DFT results

Within GGA-PBE, NbP [P6₃/mmc] is found to have a mean atomic volume of 16.2 Å^3/atom.